Task: estimate the GLLB-SC result for a sheet of Ga2In2SeTe5.
Answer: calculated energy gap 0.87 eV

Task: estimate the PET-OMAD-S (machine-learned potential) result for Al₃Cu₃Ir₂ (P6̄m2) (P = 6 GPa).
Answer: average volume per atom 13.8 Å³ per atom